Simulation summary

Ba3Mn2ScO9 (space group P-3m1); r2SCAN+U; wavelength of the reflectance dip: 430 nm; reflectance R(λ_dip): 16 %